Computed values

CsCa2InCl6 (space group R3) by MACE-MPA-0 (machine-learned potential) (remark: without LO-TO splitting) => highest zone-center phonon 242 cm⁻¹
SnCa3 (space group Pm-3m) by r²SCAN (remark: without LO-TO splitting) => highest zone-center phonon 223 cm⁻¹
Cu2CdPbS2Te2 (space group Fmm2), at 2 GPa by LDA (remark: without LO-TO splitting) => highest zone-center phonon 300 cm⁻¹
AlNaSbH (space group R3m) by PBEsol (remark: doubtful; without LO-TO splitting) => highest zone-center phonon 1577 cm⁻¹